Q: What does ωB97M-V//ωB97X-D3(BJ) give for electron-impact polar dissociation of VF gas to F⁻ + V⁺ (remark: not checked against measurements)?
A: The thermochemical threshold Eth(0 K) is 8.84 eV.

Q: What does r2SCAN-D4//PBE0-D3(BJ) give for the gas-phase reaction GeH3(vinyl) → GeH3 + vinyl (remark: not checked against measurements)?
A: The bond strength as the dissociation enthalpy at T = 298 K is 330.0 kJ mol⁻¹.

Q: What does DD-RSH-CAM give for substitutional Si on the P site (Si_P) in c-BP (remark: this charge state isn't settled)?
A: The minimum Si–B interatomic distance in charge state +1 is 1.98 Å and the off-center distance of the Si dopant, charge state +1 is 0.04 Å.

Q: What does PBEsol give for He at an interstitial site (He_i) in face-centered cubic Al (lowest-energy structure on the migration pathway) (remark: a rival form or path lies close; this method missed its lab check)?
A: The Ω_rel is 13.2 Å3.